DFT results

Crystal; System; Method; Remark; Equilibrium trap charge state with EF at Ev of a-In₃GaZn₂O₈ [e]; Thermodynamically stable charge state for EF at the a-In₃GaZn₂O₈ CBM [e]
Fe on In's site near the interface of amorphous HfO2 on amorphous In3GaZn2O8; 0.7 Å into the amorphous In3GaZn2O8 from interface 2, at a site bonded to 6 O; TASK; "one site in one model; shallow levels aren't counted; includes a wider rearrangement of the stack"; 1; 0.00